First-principles data

| Formula | Symmetry | System | Functional | Remark | Result |
|---|---|---|---|---|---|
| adsorbed C₂H₂ on Si–Ti-terminated C54-TiSi₂(131) (lattice constants ordered a < b < c) | - | - | rev-vdW-DF2 | - | shortest C-Si distance (adsorbate C, surface Si) 1.87 angstrom; shortest C-Ti distance (adsorbate C, surface Ti) 2.41 angstrom; C–H bond distance in the adsorbate 1.10 angstrom; intramolecular C–C bond length of the adsorbed species 1.38 angstrom |
| cubic RuSi | Pm3̄m, No. 221 | Sc substituting for Ru (ScRu) | r²SCAN | - | QTAIM atomic charge q(Sc) 1.40 e; Sc magnetic moment 0 μB; trace of the relaxation volume tensor 9.1 Å3; shortest Sc-Si interatomic distance 2.64 angstrom; shortest Sc-Ru interatomic distance 2.90 angstrom |
| non-crystalline In-Ga oxide of metal composition In:Ga = 1:5 | - | Ga atom (bonded to 5 O at 1.88 to 2.30 Å), defect-free quenched configuration #4 | r2SCAN with semicore states | such values missed their lab check; a learned potential made the glass | gallium-71 quadrupolar coupling C_Q -24.0 MHz |
| wurtzite AlN | P63mc | Ga on Al's site next to Hf on Al's site, charge 0, spin 1/2, about C1 symmetry, nucleus: Al with 4 N at 1.87 to 1.89 Å, 3.27 Å from the atom with the most spin | r2SCAN on HSE06 geometries | - | e²qQ/h of ²⁷Al 1.30 MHz; atomic spin population (Voronoi partitioning) 0.009 electrons |
| beta-Ga₂O₃ | - | Ti substituting for Ga next to Be substituting for Ga (TiGa–BeGa), charge 0, at a 4-fold site of Ga and a 6-fold site of Ga, C1 symmetry, local vibrational mode: the only one | RPBE at r2SCAN's lattice | its lab check passed, but had no case like this; may lie within the host's longitudinal optical band | harmonic frequency 816 cm⁻¹ |
| β-Si3N4(0001) with 6.0 Cl and 6.0 NH per nm² | - | recoil ejection of N from the surface, kick along the outward normal to the N atom, which has 3 N-Si bonds to the surface and lies 1.73 Å below the highest atom, 1.50 nm² cell at 0 K | r2SCAN molecular dynamics | not checked against measurements; from the kinematics of one elastic head-on hit from behind, so not a sputtering threshold | minimum He ion energy needed to transfer the threshold recoil energy 19.5 eV; minimum Ne ion energy needed to transfer the threshold recoil energy 13.9 eV; minimum Ar ion energy needed to transfer the threshold recoil energy 17.5 eV; minimum Kr ion energy needed to transfer the threshold recoil energy 27.4 eV; minimum Xe ion energy needed to transfer the threshold recoil energy 38.6 eV; lowest primary electron energy able to impart the threshold recoil 79.7 keV |
| B on Si's site with added H near the interface of SiO2 on Si(001) (model 2) | - | 8.0 Å into the Si from interface 1 | HSE06 | one site in one model; not checked against measurements | energy of passivation with H₂ molecules as the source or sink of atoms (E_F midway between the Si VBM and CBM, negative if exothermic) 0.55 eV |
| cubic GaSb | F4̄3m, No. 216 | Ga primary knock-on atom (PKA), single 14.3 eV recoil event, 4 Sb nearest neighbours, 144-atom supercell at 0 K, initial velocity ~3° from [111] and 3° from the vector to one of those neighbours, aimed to miss the Sb atom 2.6 Å ahead by 0.1 Å | r²SCAN | not checked against measurements | stored defect energy after relaxation 4.07 eV |